OH-terminated amorphous SiO2 (4.1 OH nm⁻²), C atom (in a molecule with no bond to the surface; bonded to 3 H and Si; one of 3 alike) of intact adsorbed SiMe3(OH), at a coverage of 0.69/nm²
functional: PBEsol ΔSCF on r2SCAN+rVV10 geometries
remark: not checked against measurements; one small patch, and a learned potential made the glass; the surface is metastable, as it has a lower form
core-level C 1s binding-energy shift (relative to C bonded to 3 H and Si in gaseous SiMe3(OH)): -0.48 eV

aqueous SiH2(GeH3)-GeH3 + F⁻ reaction (Si–Ge cleavage, SiGe cluster model), etchant at 1 mol/L, no additional explicit waters, associative path
functional: LC-ωPBE-D3(BJ)/SMD//B3LYP-D4
remark: this method missed its lab check; with so few waters the separated reactants lie too high, so the etchant seems too reactive
complexation free energy at 25 °C (reactant complex minus separated reactants): 17.4 kJ/mol
relative Gibbs energy of the intermediate adduct (25 °C, separated reactants taken as zero): -17.1 kJ/mol
Gibbs free energy change from the separated reactants to the product complex at 25 °C: 15.6 kJ/mol

aqueous Sc-O scission with H3PO4 as the etching species (Sc(OH)2(H2O)-OSc(OH)2(H2O) cluster for Sc2O3), pathway with the entering group first bound to the metal, at 1 M etchant with 3 more explicit waters
functional: ωB97M-V/SMD//B3LYP-D4
remark: this method missed its lab check; the metal has fewer neighbors than in many solids, so may react far more easily than its film; the metal may hold too few waters; ωB97M-V's barriers on metals are below measured ones; forms with a further bridge, which can be much lower, were left out
activation free energy at 25 °C (largest rise from the reactants or any earlier minimum, on or off the pathway): 47.1 kJ/mol
log10 of the Eyring rate constant per bond (s⁻¹) at 25 °C and 1 M etchant: 4.5

adsorbed CH3CH2OH → adsorbed CH3CH2O + adsorbed H on Rh(111) bearing 2.5 Me-amd ligands per nm², 1.57 nm² cell, Me-amd: N,N'-dimethylacetamidinate
functional: harmonic transition-state theory on optB88-vdW//rev-vdW-DF2
remark: the same calculation in rev-vdW-DF2 missed its lab check on clean surfaces' barriers; any barrier to entering the layer is left out
base-10 logarithm of the reaction probability per incident gas molecule at 300 °C, if not blocked by the layer: -1.2

3C-silicon carbide (No. 216), gallium substituting for carbon, defect charge +1, spin moment 2 μ_B, concentration 1·10²⁰ cm⁻³, neglecting scattering by free electrons and holes
functional: r2SCAN + T-matrix and Boltzmann transport
remark: this method missed its lab check on dopants that give free carriers; the defect's scattering is probably a little low; leaves out scattering by the defect's spin or reorientation; rough, as its electronic state depends on the k-points
mean phonon-defect scattering rate at 2 THz (force-constant perturbation only): 1.2 ns⁻¹
mean phonon-defect scattering rate at 3 THz (force-constant perturbation only): 9.2 ns⁻¹
mean phonon-defect scattering rate at 4 THz (force-constant perturbation only): 60 ns⁻¹
mean phonon-defect scattering rate at 6 THz (force-constant perturbation only): 280 ns⁻¹
mean phonon-defect scattering rate at 8 THz (force-constant perturbation only): 250 ns⁻¹
mean phonon-defect scattering rate at 12 THz (force-constant perturbation only): 130 ns⁻¹

Si vacancy defect near the (001) Si/Al2O3 interface, 3.0 Å into the Si from interface 2, the lower (001) face of Si against Al2O3, at a site bonded to 4 Si
functional: HISS
remark: one site in one model; includes a wider rearrangement of the stack; not converged with the cell's size; the same calculation in HSE06 missed its lab check
U_eff (q = -2): 0.46 eV

a-InGaZnO (In:Ga:Zn = 3:2:1), O atom (bonded to 2 In and 1 Ga; 3.27 Å from the defect) at an O vacancy holding two H (charge 0; as two H on metals; the missing O was bonded to 2 In and 1 Ga; nearest metals Ga at 2.0 Å, In at 2.0 Å, In at 2.2 Å, Ga at 3.2 Å and Ga at 3.4 Å)
functional: r2SCAN
remark: not checked against measurements; a learned potential made the glass; with the core hole its sign may differ
initial-state oxygen 1s core-electron binding energy minus its mean value in the film without defects: -0.43 eV
initial-state O 1s core-level binding energy shift relative to the same atom in the defect-free structure: -0.04 eV

Si2N2O with an amorphous structure, reaction Si-O + CH3OH → Si-OCH3 + H-O of one molecule with one Si-O bond, one bond selected for low TS and product energies, r = 1.63 Å, CN(attacked Si) = 3 O + 1 N, CN(leaving O) = 2 Si, angle at the leaving atom 120°
functional: r2SCAN+rVV10
remark: a learned potential made the glass
computed electronic gap of the cell at k = 0 before the gas molecule enters: 4.11 eV
computed Γ–Γ gap of the periodic cell at the reactant-complex geometry: 4.18 eV

glassy Ga2O3, O atom (neighbours Ga at 1.82 Å (which has 5 O), Ga at 1.82 Å (4 O), Ga at 1.93 Å (5 O)), quenched, defect-free, sample ID 7, 1 eV broadening applied, energy calibrant: measured ZnO peak
functional: r2SCAN with a full core hole
remark: not checked against measurements; a learned potential made the glass
O K-edge XAS peak cross-section (1st of 3 peaks): 1.04 Mb
oxygen K-edge photoabsorption cross section at peak 2 of 3: 0.88 Mb
O K-edge absorption cross section at the 3rd of 3 peaks: 0.45 Mb

inward diffusion of N at the stepped Mo(321) surface, the most weakly bound atom of an adsorbed layer of 10.8 N atoms/nm² (6 per cell), with the others left on the surface, from its most stable site on the surface to that up to 2.15 Å deep
functional: rev-vdW-DF2 + harmonic transition-state theory
remark: not checked against measurements; a whole plane shifted sideways, so it may depend on the slab's size
log10 k (k in s⁻¹) at 200 °C: -7.8
log10 k (k in s⁻¹) at 300 °C: -4.1
log10 k (k in s⁻¹) at 400 °C: -1.6

wurtzite GaN (P63mc), Li on Ga's site next to interstitial Be, charge +1, spin 1/2, about Cs symmetry, nucleus: Ga with 4 N at 1.94 to 1.95 Å, 3.49 Å from the atom with the most spin
functional: PBEsol on HSE06 geometries
remark: the isotropic part lacks core polarization
isotropic hyperfine parameter a(⁶⁹Ga): -15.9 MHz
axial hyperfine coupling constant b of ⁶⁹Ga (with A∥ = a + 2b): 0.68 MHz

La2Si2O7 with an amorphous structure, reaction Si-O + CH3OH → Si-OCH3 + H-O of one molecule with one Si-O bond, at one 1.62 Å bond between the attacked Si (bonded to 4 O) and the leaving O (bonded to 1 Si and 2 La, at 85° and 125° to the bond), selected for its low transition state
functional: transition-state theory on r2SCAN+rVV10
remark: not checked against measurements; a learned potential made the glass; other bonds change too; may be several orders of magnitude too high; the search is unsure in glasses with a metal; includes the molecule's move from another atom, where it may react more easily; rough, as the saddle's unstable mode wasn't resolved; no tunnelling or back reaction
log10 rate coefficient (s⁻¹, molecule already at the bond, 25 °C): -4.3

bare Si(111), with adatoms and rest atoms (2×2), C atom (in C5H7O2; bonded to 3 H and C; one of 2 alike) of reacted acetylacetone (enol) (split into C5H7O2 (on Si) and H (on Si)), coverage 0.65 per nm²
functional: PBEsol ΔSCF on r2SCAN+rVV10 geometries
remark: not checked against measurements; the real surface's full reconstruction is left out; other products may be lower; less sure, as electrons probably drifted into a level that the hole pulls down
C 1s core-level shift relative to C bonded to 3 H and C in gas-phase Hacac, averaged over 2 such atoms: -0.95 eV

a-InGaZnO (In:Ga:Zn = 2:3:1), Ga atom (bonded to 4 O; 3.60 Å from the defect) at interstitial H (charge -1; as H on metal; nearest metals In at 1.7 Å, In at 3.0 Å, Ga at 3.1 Å, Ga at 3.3 Å and Ga at 3.6 Å)
functional: r2SCAN
remark: such values missed their lab check; a learned potential made the glass; usually not the lowest form at this charge
nuclear quadrupole coupling constant C_Q of ⁷¹Ga: -7.9 MHz
EFG asymmetry parameter η: 0.36

diffusion of the pair of substitutional Cl and a vacancy on Al sites along the Σ5 (310)[001] symmetric tilt grain boundary in L12 Al3Sc
functional: RPBE
remark: not checked against measurements
[001] migration barrier: 1.32 eV

α-calcium fluoride, vacancy-assisted diffusion of substitutional indium on calcium sites, path: the lowest for long-range travel, charge -1
functional: PBEsol
remark: not checked against measurements
migration energy barrier: 2.27 eV
migration volume ΔV_m = ∂E_m/∂P: 18.5 Å³
biaxial strain sensitivity of the activation energy for migration, (001) plane, tension positive, signed minimum over orientations: -189 meV/%
strain derivative of the migration barrier for biaxial strain in the (001) plane (tensile positive), maximum over orientations: -80 meV/%
minimum strain derivative of the migration barrier over orientations, uniaxial stress along [110] (tensile strain positive): -74 meV/%
maximum strain derivative of the migration barrier over orientations, uniaxial stress along [110] (tensile strain positive): 33 meV/%

the reaction Cu(hfac)(cod)* → Cu(cyclo[CCH2CH2CHCHCH2CH2CH])(hfac)* + H* on Al-terminated θ-CuAl2(001) precovered with 13.7 H per nm², 1.83 nm² cell, cod: 1,5-cyclooctadiene, hfac: hexafluoroacetylacetonate
functional: harmonic transition-state theory on optB88-vdW//rev-vdW-DF2
remark: the same calculation in rev-vdW-DF2 missed its lab check on clean surfaces' barriers; the surface itself rearranges; the layer rearranges into a higher form than its reference, and a lower one may exist; an adsorbed state may be short-lived; it may split as it lands; the barrier may be too high, as the path starts above the reactants' lowest state; may include a further rebuilding of the surface; a lower path, on which other bonds change too, may exist; may be too fast, as any rise to the separated fragments isn't counted
log10 k_f(200 °C) in s⁻¹: -15.0
log10 k_f(300 °C) in s⁻¹: -10.2
log10 k_f(400 °C) in s⁻¹: -6.8

breaking of the Zr-O bond in a cluster model of ZrO2, Zr(OH)3-OZr(OH)3, on reaction with OH⁻ in the aqueous phase, microsolvated by 3 additional H2O, c(etchant) = 1 mol/L, bond hydrolysis
functional: ωB97M-V/SMD//B3LYP-D4
remark: this method missed its lab check; includes the metal's uptake of water; the metal may hold too few waters; forms with a further bridge, which can be much lower, were left out
ZPE-uncorrected electronic energy of the Zr–O scission saddle point relative to the separated-reactant limit: -155.7 kJ/mol

monoclinic hafnia, interstitial hydrogen adjacent to an oxygen vacancy, O site with 3 Hf ligands, mean bond length 2.08 Å, net spin moment 1 μB when the charge is +2 and 0 μB when it is +1, metastable geometry at charge +2
functional: HSE06
remark: one charge is never the lowest (negative U); the pair isn't bound at some charges; such values missed their lab check
ΔE_rel at q = +2, initial geometry q = +1: 0.49 eV
S_HR in charge state +2, from the geometry of charge state +1: 12
accepting-mode phonon energy ħΩ for charge state +2, along the +2/+1 configuration coordinate: 24 meV
ΔE_rel at q = +1, initial geometry q = +2: 1.19 eV
S_HR in charge state +1, from the geometry of charge state +2: 35
accepting-mode phonon energy ħΩ for charge state +1, along the +2/+1 configuration coordinate: 29 meV

Ge dangling bond backed by Ge_2O, with added NH2, in the interface region of Al2O3 on a Ge(001) substrate, 0.8 Å inside the Ge from interface 1, where its top (001) surface meets Al2O3
functional: HISS
remark: one site in one model; shallow levels aren't counted; a lower structure may be missing; the passivant also bonds to other atoms
stable defect charge state q from VBM to CBM of Ge: 0.00 e

glassy In2O3, In atom (neighbours O at 2.06, 2.14, 2.26, 2.27, 2.32 and 2.40 Å; nearest metal In at 3.19 Å; 5.8 Å from the defect) at an O vacancy holding one H (charge 0; as H on metal; the missing O was bonded to 4 In; nearest metals In at 2.4 Å, In at 2.5 Å, In at 2.5 Å, In at 2.5 Å and In at 2.6 Å)
functional: HSE06 on r2SCAN geometries
remark: a learned potential made the glass; it may ionize in a larger cell; this form is never the stable one in HSE06
s-orbital spin population in the atom's PAW sphere: 0.003 electrons
p-orbital spin population in the atom's PAW sphere: 0.001 electrons
d contribution to the atomic spin moment inside the PAW sphere: 0.000 electrons

a-InGaZnO (In:Ga:Zn = 4:1:1), Ga atom (bonded to 4 O; 3.90 Å from the defect) at an O vacancy (charge +2; the missing O was bonded to 3 In and 2 Zn; nearest metals In at 2.3 Å, Zn at 2.5 Å, In at 2.5 Å, Zn at 2.5 Å and In at 2.6 Å)
functional: HSE06 on r2SCAN geometries
remark: such values missed their lab check; a learned potential made the glass; includes a lasting rearrangement of the glass
nuclear quadrupole coupling constant C_Q of ⁷¹Ga: 21.7 MHz

cubic diamond (carbon), substitutional calcium atom, uncharged
functional: r2SCAN + T-matrix and Boltzmann transport
remark: this method missed its lab check; rough, as its electronic state depends on the k-points; sensitive to a small gap between the defect's levels
phonon thermal conductivity at 300 K and a defect density of 1 × 10¹⁷ cm⁻³: 2310 W/(m K)
phonon thermal conductivity at 300 K and a defect density of 1 × 10¹⁸ cm⁻³: 2130 W/(m K)
phonon thermal conductivity at 300 K and a defect density of 1 × 10¹⁹ cm⁻³: 1360 W/(m K)
k_ph (300 K, defect conc. 1e20 cm⁻³): 487 W/(m K)

gallium zinc oxide (amorphous, 5 Ga per 1 Zn), O atom (neighbours Ga at 1.85 Å (which has 4 O), Ga at 1.91 Å (5 O), Ga at 2.00 Å (5 O)), quenched, defect-free, sample ID 4, 1 eV broadening applied, energy calibrant: measured ZnO peak
functional: LAK with a full core hole on r2SCAN geometries
remark: such values missed their lab check; a learned potential made the glass
photon energy at which the O K-edge absorption cross section first reaches 0.25 Mb: 532.89 eV
O K-edge XAS centroid (528–548 eV): 538.76 eV
E_peak (O K-edge XAS, peak 1 of 3): 534.8 eV
hν at the 2nd of 3 O K-edge absorption maxima: 538.7 eV
O K-edge photoabsorption peak location (no. 3 of 3): 541.5 eV